LDA run on Sc2BiSb5S12 (space group P1) finished: energy of mixing from ScBi3S6 and ScSb3S6 in the R-3 structure = 1.221 meV/atom